Within one-shot HSE06 on r2SCAN+rVV10 orbitals and geometries, an isolated slab with 8 metal-atom layers built from bulk ferroelectric Pca21 ZrO2 in the (011) orientation (polar axis ∥ c, biaxial strain ε = -1.5%, 1 × (OH⁻ on the +P face, H⁺ on the −P face) added per 37 Å² surface cell) (remark: this method missed its lab check; sensitive to the arrangement of H; the k-mesh can miss a band edge) is found to have an ionisation energy (from the bulk band edge, polarization's positive face) of 7.92 eV and an ionisation energy (from the bulk band edge, polarization's negative face) of 7.04 eV.
a free-standing (100) slab of nonpolar orthorhombic (Pbcn) HfO2 with 6 cation layers (hkl in the 4.9 × 5.7 × 5.2 Å cell setting, 1 HF/30 Å² adsorbed on each face) was studied in HSE06 on r2SCAN+rVV10 geometries (remark: this method missed its lab check; sensitive to the arrangement of H; the k-mesh can miss a band edge), where its ionisation energy (from the bulk band edge, mean of both faces) equals 9.15 eV.
a free-standing (011) slab of nonpolar orthorhombic (Pbcn) Hf0.5Zr0.5O2 with 8 cation layers (clean slab, Hf and Zr on alternating planes, indexed to a 4.9 × 5.7 × 5.2 Å bulk cell) was studied in r2SCAN+rVV10 (remark: the same calculation in HSE06 missed its lab check; the k-mesh can miss a band edge), where its ionisation energy (from the bulk band edge, face with the higher vacuum level) equals 8.00 eV and its ionisation energy (from the bulk band edge, face with the lower vacuum level) equals 7.72 eV.